compound  symmetry  system  theory  remark  valence band maximum below the vacuum level [eV]  observed
rutile-type SiO₂  -  (100)-oriented surface, film thickness 10.5 Å  HSE06@PBE  -  10.0  SiO2 (amorphous): ionisation energy 9.4 eV
AlNaO₂  Pna2₁  (010)-oriented surface, film thickness 3.5 Å  DFT-PBE  -  5.3  -
CuLaGe  P6₃/mmc  (112̄0)-oriented surface, film thickness 4.3 Å  DFT-PBE  -  3.2  -
ordered WS₁.₅Se₀.₅  Pm  2D sheet, 1-layer-thick film  HSE06@PBE  doubtful  5.5  -
ordered SnSe₀.₅Te₀.₅  P2₁/m  2D sheet, number of layers: 2  r2SCAN+rVV10  -  4.5  -
CdBaPF  P4/nmm  (100)-oriented surface, film thickness 8.7 Å  r2SCAN+D3(BJ)  -  3.7  -
ordered Mg₀.₅Cd₀.₅Se  P3m1  (112̄0)-oriented surface, film thickness 6.5 Å  HSE06@PBE  -  6.6  -
AlIn₂Sb₃  I4̄m2  (100)-oriented surface, film thickness 9.1 Å  DFT (r2SCAN)  -  4.9  -